Calculated properties

We ran WC on BaMn2Ge2 (I4/mmm) (+2% biaxial strain in the (001) plane) and found that its total magnetic moment per atom is 0.9 μB/atom.